DFT results

amorphous 1:4:1 indium-gallium-zinc oxide, O atom (bonded to 3 Ga; 2.73 Å from the defect) at an O vacancy holding one H (charge +1; as H on metal; the missing O was bonded to 1 In and 2 Ga; nearest metals Ga at 1.7 Å, Ga at 1.9 Å, In at 2.2 Å, Ga at 3.4 Å and In at 3.4 Å); r2SCAN (remark: such values missed their lab check; a learned potential made the glass); C_Q (e²qQ/h) of ¹⁷O: 5.99 MHz; quadrupole asymmetry parameter η: 0.39
pair of neutral Co and Rh atoms in vacuum, different orbitals for different spins, lowest state found; scalar-relativistic LDA (remark: unlike r2SCAN's); net number of unpaired electrons at 1.6 Å: 2
clean W(110) vs. a-Si₃N₄, σ(NH₂) = 4.3 nm⁻², σ(NH) = 4.3 nm⁻², initial uptake of bis(tert-butylimido)bis(dimethylamido)molybdenum after the inhibitor aniline (100 Pa; a layer with a one-molecule gap in each cell wherever it stays), precursor partial pressure 10 Pa; transition-state theory on r2SCAN+rVV10 (no better than guessing on published processes) (remark: this method missed its lab check on sticking probabilities; first steps on ideal surfaces, not a film's selectivity; one patch of a glass that a learned potential made; the slab has a lower form; this approach missed its lab check on selectivity; uptake on W(110) may be too high); log10 of the uptake rate ratio of W(110) to Si₃N₄ at 150 °C: 4.6; log10 of the uptake rate ratio of W(110) to Si₃N₄ at 250 °C: 5.5; log10 of the uptake rate ratio of W(110) to Si₃N₄ at 350 °C: 6.0
the gas-phase dissociative ionization e⁻ + Ir(MeCp)(CO) → Ir(MeCp)⁺ + CO + 2 e⁻; r2SCAN-D4//ωB97X-D3(BJ) (remark: not checked against measurements; a ground state's spin is unsure); thermodynamic energy threshold E_thr at 0 K: 9.73 eV